First-principles data

compound	case	theory	remark	result
Ru(dmbd)(CO)3 adsorbed on Ru(0001)	dmbd: 2,3-dimethylbutadiene	detailed balance with unit sticking on r²SCAN+rVV10//rev-vdW-DF2	the same calculation in rev-vdW-DF2 missed its lab check on binding energies; a ligand is bound by another atom than usual; some starts fell apart, so it may be short-lived	common logarithm of the desorption rate coefficient k_des in s⁻¹ at 200 °C -26.7; common logarithm of the desorption rate coefficient k_des in s⁻¹ at 300 °C -18.5; common logarithm of the desorption rate coefficient k_des in s⁻¹ at 400 °C -12.8
shorted metal-ferroelectric-metal structure of Pca2_1 Hf₀.₅Zr₀.₅O₂(111) with Ru(0001) as top and bottom electrodes	6 cation planes thick, ordered alloy, at -1% biaxial strain, hcp Ru strained to fit the film, abrupt single-domain model, polarization counted from cubic fluorite, at the interface that the polarization points toward	r²SCAN+rVV10	not checked against measurements	areal number density of film Hf to electrode Ru contacts 13.5 per nm²; shortest distance from a film hafnium atom to an electrode ruthenium atom 2.99 Å; average Hf–Ru contact length (Hf in the film, Ru in the electrode) 3.30 Å